First-principles data

HfO2 (space group Pca21), Si on Hf's site next to Ti on Hf's site, charge -3, spin 3/2, about C1 symmetry, nucleus: O with 1 Si at 1.68 Å and 2 Hf at 2.17 to 2.22 Å, 3.65 Å from the atom with the most spin by r2SCAN on HSE06 geometries (remark: a state with opposed spins is lower; the ground state is unsure; the electron may be partly the host's own; in a test radical the isotropic part was over 25% off the all-electron value) => isotropic hyperfine parameter a for ¹⁷O -23.6 MHz, anisotropic ¹⁷O hyperfine coupling constant b (A∥ = a + 2b) -3.37 MHz
amorphous Ga-Zn oxide (Ga:Zn = 1:5), O atom (bonded to 4 Zn; 3.51 Å from the defect) at interstitial H (charge -1; as a hydroxyl; nearest metals Zn at 2.4 Å, Ga at 2.4 Å, Zn at 2.5 Å, Zn at 2.7 Å and Zn at 2.7 Å) by r²SCAN (remark: not checked against measurements; a learned potential made the glass; metals trap two of the electrons, and in HSE06 such forms are almost never as stable as charge +1; includes a lasting rearrangement of the glass; without the cell's charged background, about 0.2 eV higher per unit of positive charge; with the core hole its sign may differ) => initial-state ΔBE(O 1s) vs. the O mean in the defect-free film 0.25 eV, O 1s binding energy shift without final-state effects, relative to the same atom in the absence of the defect -0.29 eV
W (space group Im-3m, no. 229), F randomly substituted for W, c = 6.0/100 per lattice site by LDA on PBEsol geometries (remark: many defects may have changed form on relaxing) => electronic density of states at the Fermi energy, N(E_F) 0.49 states/(eV atom)
polar Pca2_1 Hf0.5Zr0.5O2(001) slab between the O faces of two IrO2(100) electrodes shorted together, 8 cation planes thick, ordered alloy, rutile IrO2 strained to fit the film, abrupt single-domain model, polarization counted from cubic fluorite, with 1 O added for each outermost cation at its top interface by PBEsol on r2SCAN+rVV10 geometries (remark: not checked against measurements; carriers spilled into the film in r2SCAN+rVV10, so barriers and fields reflect a pinned band edge, not the interface; such voltages were far off in lab checks, mostly with the wrong sign) => V_built-in (top-electrode minus bottom-electrode electron barrier, zero electric displacement) 1.73 V
Ge (space group P6_3/mmc, no. 194), hexagonal-diamond structure, in tension along [10-10], other stresses relaxed by r²SCAN (remark: this method missed its lab check) => tensile σ_ideal (first true-stress peak) 14.6 GPa, theoretical strength as a fraction of the modulus of elasticity E 0.104
a-In-Zn-O (cation ratio In:Zn = 2:1), O atom (bonded to 3 In and 1 Zn; 3.30 Å from the defect) at an O vacancy holding one H (charge -1; as H on metal; the missing O was bonded to 3 In; nearest metals In at 1.8 Å, In at 2.1 Å, In at 2.7 Å, In at 3.5 Å and In at 3.6 Å) by r²SCAN (remark: such values missed their lab check; a learned potential made the glass; it may ionize in a larger cell; metals trap two of the electrons, and in HSE06 such forms are almost never as stable as charge +1) => ¹⁷O quadrupolar coupling constant C_Q 1.84 MHz, asymmetry η_Q of the quadrupole coupling tensor 0.87
4H-CSi (space group P6_3mc, no. 186), Cl_C–As_Si complex, on a hexagonal Si lattice site and a quasi-cubic C lattice site, total spin moment 1 μB in the +3 charge state and 0 μB in the +2 charge state by HISS (remark: the pair isn't bound at some charges) => mass-weighted structural difference ΔQ = (Σ m_i ΔR_i²)^½ between charge states +3 and +2 2.03 amu^½ Å, largest single-atom relaxation between charge states +3 and +2 0.22 Å
Si (space group Fd-3m, no. 227), substitutional W on the Si site at the interstitial-type Frank partial dislocation, Burgers vector 1/3⟨111⟩, line along ⟨110⟩, fault plane (111), core structure: 5/7 ring, with every atom fourfold, one defect per 15.4 Å of line by r²SCAN => distance between tungsten and its closest atom in the bulk, charge 0 2.44 Å, Löwdin atomic charge on W in the bulk (q = 0) 0.45 e, Hirshfeld moment on the W atom in the bulk crystal (q = 0) 1.46 μB, defect-induced volume change upon relaxation in the bulk, charge 0 6.2 Å^3
bixbyite In2O3(001) capped with amorphous Al2O3, O atom (bonded to 3 Al at 1.73 to 1.94 Å; 2.1 Å from the defect's centre; 2.4 Å into the amorphous Al2O3 from the interface) at an O vacancy (charge +2; 1.9 Å into the amorphous Al2O3 from the interface) in a stack by HSE06 ΔSCF (remark: atoms' shifts narrowly missed their lab check; one small model of the interface; includes a wider rearrangement of the stack; includes this model's interface dipole) => core-level O 1s binding-energy shift (relative to the mean line inside the bixbyite In2O3 without the defect) 1.52 eV
cyclo-CH2CH2CH2CH2CH2CH adsorbed on Ir(100) by rev-vdW-DF2 => sum of net atomic Bader charges over the adsorbate 0.02 e, ΔΦ (after minus before adsorption) at one adsorbate per 1.19 nm² -0.86 eV, highest adsorbate normal-mode frequency (harmonic approximation) 2972 cm^-1
gaseous BrCl, name: bromine monochloride by G0W0@ωB97X-D3(BJ)//ωB97X-D3(BJ) => IE of occupied level 1, numbered from the top with degenerate levels merged 11.0 eV, IE of occupied level 2, numbered from the top with degenerate levels merged 13.8 eV, IE of occupied level 3, numbered from the top with degenerate levels merged 15.2 eV
amorphous In-Zn oxide (In:Zn = 1:2), O atom (bonded to 4 Zn at 1.94 to 2.01 Å), defect-free, quenched sample 5 by r²SCAN (remark: such values missed their lab check; a learned potential made the glass) => ¹⁷O quadrupolar coupling constant C_Q 2.08 MHz, asymmetry η_Q of the quadrupole coupling tensor 0.86
alpha-quartz GeO2, Y_Ge center, total magnetic moment 2 μB for q = +1 and 1 μB for q = 0 by r²SCAN (remark: it has rearranged away from the named sites; the same atoms are lower as another defect; the spin is unsure; the carrier changes its orbital on the way; from an extrapolated curve; such barriers missed their lab check, and real ones can be far lower) => Marcus-theory energy barrier to electron capture, initial charge +1 1.29 eV, classical hole trapping barrier from configuration-coordinate potential energy curves, defect charge 0 before capture 0.20 eV, Marcus activation energy for hole capture by the defect in charge state 0 0.17 eV
W diffusion along the coincidence interface of Ru(0001) with two sheets of graphene, 13:16 coincidence cell, 13.9° rotation, graphene strained -1% and -1% by rev-vdW-DF2 (remark: the same calculation in r2SCAN missed its lab check; an idealized interface) => diffusion activation energy along [2-1-10], including any defect formation 3.66 eV, diffusion activation energy along [01-10], including any defect formation 3.66 eV, activation energy in the easiest direction minus the bulk value -1.61 eV, E_a,gb(min) − E_a,bulk + ΔE_seg -1.97 eV
monoclinic ZrO2 (space group P21/c), Tc on Zr's site, charge +1, spin 1, about C1 symmetry, nucleus: O with 1 Tc at 2.13 Å, 3 Zr at 2.20 to 2.31 Å and 1 O at 2.42 Å, 2.13 Å from the atom with the most spin by PBEsol on HSE06 geometries => isotropic hyperfine parameter a for ¹⁷O 0.67 MHz, anisotropic ¹⁷O hyperfine coupling constant b (A∥ = a + 2b) 2.44 MHz, e²qQ/h for ¹⁷O -3.91 MHz, N↑ − N↓ in the atom's Voronoi cell 0.013 electrons
HF attack on an YCl2(H2O)-OY(OH)2(H2O) cluster representing Y2O3 with Y–O bond rupture in aqueous medium, 3 additional explicit water molecules, 1 M etchant, alternative to the lowest pathway found, incoming group binds to the metal first by ωB97M-V/SMD//B3LYP-D4 (remark: this method missed its lab check; the metal has fewer neighbors than in many solids, so may react far more easily than its film; the metal may hold too few waters; ωB97M-V's barriers on metals are below measured ones; forms with a further bridge, which can be much lower, were left out) => ΔG‡(25 °C, largest rise from reactants or any earlier minimum) 65.9 kJ mol⁻¹
amorphous In-Ga-Zn-O (In:Ga:Zn = 5:1:3), O atom (bonded to 2 In and 1 Zn at 1.96 to 2.14 Å), defect-free, melt-quenched sample 6 by HSE06 on r2SCAN geometries (remark: such values missed their lab check; a learned potential made the glass) => ¹⁷O quadrupolar coupling constant C_Q 4.27 MHz
gas-phase dissociative ionization e⁻ + ScCl2(NMe2) → ScCl2 + NMe2⁺ (rearranged) + 2 e⁻ by ωB97M-V//ωB97X-D3(BJ) (remark: not checked against measurements; unsure, as CCSD(T) disagrees) => thermodynamic threshold (T = 0 K) 9.57 eV
bare α-quartz SiO2(0001), closed by siloxane bridges, band of the N-C stretch of CH2 bonded to C and N (mixed with the antisymmetric Si-N stretch of N bonded to two C and two Si; the 3rd highest in wavenumber of 3 such; one mode per cell) at the reacting site after the step Hf(NEtMe)4 → Hf(NEtMe)3* + NEtMe*, 1.4 nm² surface cell by r2SCAN+rVV10 (remark: not checked against measurements; the product may have lower forms; less sure, as it couples to atoms that were held) => infrared intensity I_⊥ (per cell, field perpendicular to the surface plane) 2.5 km/mol
one cadmium atom on free-standing monolayer 1H-WSe2 with oxygen in place of one selenium of the upper face by rev-vdW-DF2 on r2SCAN+rVV10 geometries (remark: not checked against measurements) => E_b(top→bottom) through the sheet, referenced to the landing site 6.06 eV, crossing barrier from the lower face to the upper face, with the landed adatom as initial state 5.91 eV
reaction Rh(C2H4)2(Cp)* → Rh(C2H4)(Cp)* + C2H4* on Rh(111) precovered with 5.1 O per nm², supercell area of 1.57 nm² by harmonic transition-state theory on r2SCAN+rVV10//rev-vdW-DF2 (remark: the same calculation in rev-vdW-DF2 missed its lab check on clean surfaces' barriers; only an estimate, as no saddle converged; the slab's lower magnetic state isn't used; may be too fast, as any rise to the separated fragments isn't counted) => 200 °C forward rate constant, log10(k/s⁻¹) 0.0, 300 °C forward rate constant, log10(k/s⁻¹) 2.6, 400 °C forward rate constant, log10(k/s⁻¹) 4.4
interstitial H near the interface of SiO2 on Si(001) subjected to 1.5% biaxial tensile strain, 1.2 Å into the amorphous SiO2 from interface 1, bonded to 1 Si at charge +1, bonded to 1 H at charge -1, Fermi level at the VBM of Si, against H2 molecules by HISS (remark: one site in one model; its rebonding leaves an atom further out short of a bond; the defect moves or rebonds away from this site; not converged with the cell's size; its depth differs with its charge; not checked against measurements) => E_f (q = -1) 2.29 eV
MoP (space group P-6m2), (10-10) surface, WC-type structure, 16.8 Å slab, relaxed in the 1×1 cell, cut between atomic planes 1.87 Å apart, with P outermost on one side and Mo on the other, on the side cut with Mo outermost, for the Mo atom 0.92 Å below the outermost atom by r²SCAN (remark: r2SCAN probably overstates the clean faces' magnetism) => z − z_bulk (z along the outward surface normal) -0.98 Å, in-plane displacement from the bulk position 1.59 Å, Bader charge 0.70 e, nearest Mo–P separation 2.447 Å, local magnetic moment 0.22 μB
dissociation of adsorbed CH3OH into adsorbed CH3O and H on CH3-precovered Ru(0001) (5.9 CH3 per nm²), supercell area of 1.02 nm² by harmonic transition-state theory on optB88-vdW//rev-vdW-DF2 (remark: the same calculation in rev-vdW-DF2 missed its lab check on clean surfaces' barriers) => 200 °C forward rate constant, log10(k/s⁻¹) 9.0, 300 °C forward rate constant, log10(k/s⁻¹) 9.8, 400 °C forward rate constant, log10(k/s⁻¹) 10.3, log10 k_b (s⁻¹ per site, unit coverages) at 300 °C 3.6